First-principles data

crystal & symmetry & case & method & remark & result \\
\hline
strontium tin titanium oxide SrSn3Ti4O12 & #38 & - & PBEsol & doubtful & electron effective mass m* 1.13 m₀ \\
AuCuNiSn & Ama2 & - & r2SCAN & - & lattice parameter a 4.435 angstrom; lattice parameter b 9.343 angstrom; c-axis length 5.813 angstrom; ρ 12.07 g/cc; average distance from each atom to its closest neighbor 2.641 angstrom \\
hafnium boride Hf3B2 & #127 & - & HSE06 & - & atomic volume 14.7 Å³/atom \\
Ca2IrNi3P4 & P-4m2 & at 8 GPa & r2SCAN & - & atomic volume 14.0 Å³/atom \\
lithium barium silver arsenide LiBa2AgAs2 & #187 & - & PBEsol & without LO-TO splitting & highest optical phonon frequency at Γ 347 1/cm \\
intermetallic IrPtAg2Al4 & #99 & - & SevenNet-l3i5 (machine-learned potential) & - & atomic volume 15.5 Å³/atom \\
magnesium niobium boride MgNb2B6 & #191 & - & HSE03 & - & density of states within about 0.2 eV of the Fermi energy 0.136 states/eV per atom \\
cesium uranium chloride Cs2UCl6 & #164 & - & HSE06 & - & largest on-site spin moment 2.017 μB \\
intermetallic Hf2RhCu3Al2 & #156 & - & PET-OMat-S (machine-learned potential) & - & heat of formation -0.48 eV atom⁻¹ \\
Ba2SnAl & R3m & - & PET-OMat-S (machine-learned potential) & - & min. optical phonon freq. at Γ (imag. as negative) 56.38 1/cm \\
Co2SiGe & #4 & - & SevenNet-0 (machine-learned potential) & - & incompressibility 176 GPa \\
titanium platinum telluride TiPtTe4 & #10 & at a pressure of 1 GPa & LDA & - & density of states within about 0.2 eV of the Fermi energy 0.634 states/eV per atom \\